When Ti₃PdAl₂C [Fd3̄m, cubic] is calculated with r2SCAN meta-GGA, the magnitude of the Pd quadrupole coupling constant is 45.4 MHz, the highest-frequency Pd NQR line is 13.6 MHz, the principal component of the electric field gradient at the aluminum site is -0.09 ×10²¹ V/m², the (V_xx − V_yy)/V_zz at the Al site is 0.00, the magnitude of the Al quadrupole coupling constant is 0.331 MHz and the highest-frequency Al NQR line is 0.099 MHz.
When Dy₃CoGaS₇ [P6₃, hexagonal] is calculated with r2SCAN meta-GGA, the CBM effective mass is 7.20 m_0.